Ru [P63/mmc], Mn-O pair (Mn on Ru's site and interstitial O), 96-site supercell | r2SCAN (remark: not checked against measurements; the functionals find different magnetic states; only an order of magnitude, with no vibrational entropy) | log10 of the equilibrium pairing constant (the pairs' concentration over the product of the lone atoms', all per host atom, in dilute solution at 100 °C): 12.3 | log10 of the equilibrium pairing constant (the pairs' concentration over the product of the lone atoms', all per host atom, in dilute solution at 400 °C): 6.8